1. Sr3Ir2Ga4 in C2/m: r²SCAN spectral extent of optical hyperbolicity 0.00 eV, absorptive part ε_2 of the interband dielectric function averaged from 800 to 2500 nm 29
2. YbPd2Ge2 in I4/mmm, no. 139: r²SCAN spectral extent of optical hyperbolicity 0.00 eV, absorptive part ε_2 of the interband dielectric function averaged from 800 to 2500 nm 37
3. SrPd6SiAs3 in P-6m2, no. 187: r²SCAN spectral extent of optical hyperbolicity 0.00 eV, absorptive part ε_2 of the interband dielectric function averaged from 800 to 2500 nm 44
4. BiInSbO6 in P42nm: r²SCAN spectral extent of optical hyperbolicity 0.36 eV, absorptive part ε_2 of the interband dielectric function averaged from 800 to 2500 nm 1.4
5. Sr2AgZn4Ga3 in P-4m2, no. 115: r²SCAN spectral extent of optical hyperbolicity 0.00 eV, absorptive part ε_2 of the interband dielectric function averaged from 800 to 2500 nm 35
6. Sr4GaAl3 in Pmm2: r²SCAN spectral extent of optical hyperbolicity 0.00 eV, absorptive part ε_2 of the interband dielectric function averaged from 800 to 2500 nm 19
7. LaNiPtSb2 in P4/nmm: r²SCAN spectral extent of optical hyperbolicity 0.00 eV, absorptive part ε_2 of the interband dielectric function averaged from 800 to 2500 nm 32
8. La2AuGa in Amm2, no. 38: r²SCAN spectral extent of optical hyperbolicity 0.00 eV, absorptive part ε_2 of the interband dielectric function averaged from 800 to 2500 nm 41
9. Ca4MgZn2 in R-3m, no. 166: r²SCAN spectral extent of optical hyperbolicity 0.00 eV, absorptive part ε_2 of the interband dielectric function averaged from 800 to 2500 nm 36
10. ZrCu3Ga in P2_1/m, no. 11: r²SCAN spectral extent of optical hyperbolicity 0.00 eV, absorptive part ε_2 of the interband dielectric function averaged from 800 to 2500 nm 43
11. BaCaLa2Pt in P4/mmm, no. 123: r²SCAN spectral extent of optical hyperbolicity 0.00 eV, absorptive part ε_2 of the interband dielectric function averaged from 800 to 2500 nm 30
12. CaYIn4 in Pmmm: r²SCAN spectral extent of optical hyperbolicity 0.00 eV, absorptive part ε_2 of the interband dielectric function averaged from 800 to 2500 nm 34
13. Ca2Rh4SnGe3 in P-4m2, no. 115: r²SCAN spectral extent of optical hyperbolicity 0.00 eV, absorptive part ε_2 of the interband dielectric function averaged from 800 to 2500 nm 42
14. MgGaSn2 in P4/mmm, no. 123: r²SCAN spectral extent of optical hyperbolicity 0.00 eV, absorptive part ε_2 of the interband dielectric function averaged from 800 to 2500 nm 51
15. LaYCuZn in P4mm: r²SCAN spectral extent of optical hyperbolicity 0.00 eV, absorptive part ε_2 of the interband dielectric function averaged from 800 to 2500 nm 37
16. Ca2Al3 in Fdd2, no. 43: r²SCAN spectral extent of optical hyperbolicity 0.00 eV, absorptive part ε_2 of the interband dielectric function averaged from 800 to 2500 nm 46
17. Ni2Cu3Al in Cmmm, no. 65: r²SCAN spectral extent of optical hyperbolicity 0.00 eV, absorptive part ε_2 of the interband dielectric function averaged from 800 to 2500 nm 34
18. MgHfB4 in P6/mmm, no. 191: r²SCAN spectral extent of optical hyperbolicity 0.00 eV, absorptive part ε_2 of the interband dielectric function averaged from 800 to 2500 nm 9.3
19. ZrTi in Pmc2_1, no. 26: r²SCAN spectral extent of optical hyperbolicity 0.00 eV, absorptive part ε_2 of the interband dielectric function averaged from 800 to 2500 nm 56
20. Y5AuZn2 in I4/mcm, no. 140: r²SCAN spectral extent of optical hyperbolicity 0.00 eV, absorptive part ε_2 of the interband dielectric function averaged from 800 to 2500 nm 46
21. Sr5AgIn4 in P4/mmm: r²SCAN spectral extent of optical hyperbolicity 0.00 eV, absorptive part ε_2 of the interband dielectric function averaged from 800 to 2500 nm 22
22. Ca4PdN in C2/c, no. 15: r²SCAN spectral extent of optical hyperbolicity 0.00 eV, absorptive part ε_2 of the interband dielectric function averaged from 800 to 2500 nm 22
23. Mg6IrPd5 in Cmmm: r²SCAN spectral extent of optical hyperbolicity 0.00 eV, absorptive part ε_2 of the interband dielectric function averaged from 800 to 2500 nm 27
24. Ca2Pt3As in R-3m, no. 166: r²SCAN spectral extent of optical hyperbolicity 0.00 eV, absorptive part ε_2 of the interband dielectric function averaged from 800 to 2500 nm 47
25. Hf5CN4 in R-3m: r²SCAN spectral extent of optical hyperbolicity 0.00 eV, absorptive part ε_2 of the interband dielectric function averaged from 800 to 2500 nm 11
26. Zr2Mo3Si4 in P2_1/c, no. 14: r²SCAN spectral extent of optical hyperbolicity 0.00 eV, absorptive part ε_2 of the interband dielectric function averaged from 800 to 2500 nm 43
27. AgGa6Al in P-1, no. 2: r²SCAN spectral extent of optical hyperbolicity 0.00 eV, absorptive part ε_2 of the interband dielectric function averaged from 800 to 2500 nm 83
28. Ca3Cu4Ga2 in C2/m, no. 12: r²SCAN spectral extent of optical hyperbolicity 0.00 eV, absorptive part ε_2 of the interband dielectric function averaged from 800 to 2500 nm 43
29. Mg6PdGa in I4/mmm, no. 139: r²SCAN spectral extent of optical hyperbolicity 0.00 eV, absorptive part ε_2 of the interband dielectric function averaged from 800 to 2500 nm 57
30. BaNi3Sn2 in P6_3/mmc, no. 194: r²SCAN spectral extent of optical hyperbolicity 0.00 eV, absorptive part ε_2 of the interband dielectric function averaged from 800 to 2500 nm 22
31. YNiRh in Imma, no. 74: r²SCAN spectral extent of optical hyperbolicity 0.00 eV, absorptive part ε_2 of the interband dielectric function averaged from 800 to 2500 nm 48
32. Sr3Y4S8 in C2/m, no. 12: r²SCAN+rVV10 spectral extent of optical hyperbolicity 0.18 eV, absorptive part ε_2 of the interband dielectric function averaged from 800 to 2500 nm 0.85